epsilon-In2S3, Ti-for-In substitution (Ti_In), substitution level 1/16
functional: HSE06
calculated highest occupied to lowest unoccupied eigenvalue gap: 0.934 eV
net spin magnetisation per cell: 1 μB
largest atomic spin magnetic moment: 0.859 μB

La2Pt3NiIn2 [P3m1, #156], neutral missing In atom (v_In) (next to 6 Pt), 32-atom host supercell, chemical potentials taken from the elemental phases
functional: HSE06
remark: doubtful: it includes the strain energy of another functional's geometry
ΔE_f: 2.33 eV